DFT results

[r2SCAN] IrMg2BaH8 [No. 164]: density = 4.77 g/cm³, energy above competing phases = 38 meV/atom, cohesive energy = 3.07 eV/atom, states at Fermi level = 0.14 per eV per atom